First-principles data

Within GAM, a nanosheet of V2CrS6 (C2/m) (1-layer slab) (remark: doubtful: it includes the strain energy of another functional's geometry) is found to have an energy of formation of -0.34 eV/atom.
MnFeAl (I4mm) was studied in PET-OMat-S (machine-learned potential), where its energy of formation equals -0.22 eV/atom.
Within mBEEF, Z-phase NbCrN (remark: doubtful: it includes the strain energy of another functional's geometry) is found to have an energy of formation of -0.72 eV/atom.
La5TlS4 (I4/m) was studied in BLYP (remark: doubtful: it includes the strain energy of another functional's geometry), where its energy of formation equals -1.79 eV/atom.